DFT results

compound; space group; system; functional; result
CaMg2Al2N4; Cm, no. 8; neutral Ca_Mg center (4-fold site), cell size N_atoms = 27; DD-RSH-CAM; "theoretical widest gap in the density of states around EF 4.034 eV; theoretical HOMO-LUMO gap 4.034 eV"
SnS2; R-3m, no. 166; Sc_Sn center (site 2 of 2), sublattice concentration 1/12; rVV10; substitution energy E_sub -2.6 eV
Co4PtAl5; P4/mmm, no. 123; neutral V_Al center (site 1 of 3), cell size N_atoms = 40; DFT-PBEsol; electronic density of states near the Fermi level (within about 0.4 eV) 0.489 states/eV per atom
Co2PtPdSi2; P4mm, no. 99; -; DFT-PBEsol; bulk modulus B0 230 GPa